CdN2 [P6/mmm]; HSE; calculated energy gap 0.00 eV
SrO (strontium oxide) [No. 136]; r2SCAN+SOC; calculated energy gap 2.67 eV; vs experiment: SrO (Fm-3m): band gap = 5.8 eV